Computed values

## RbPuTiCl6 in C2/c
r²SCAN+U+rVV10 results
density-of-states mass of conduction electrons: 13 m_e
NC (300 K): 1.2e+21 cm⁻³
spacing of the two lowest conduction bands in the spin channel of the CBM: 0.00 eV
ΔE from CBM to opposite-spin CBM: 1.71 eV
effective mass of holes: 31 m_e
mh* (DOS): 8.3 m_e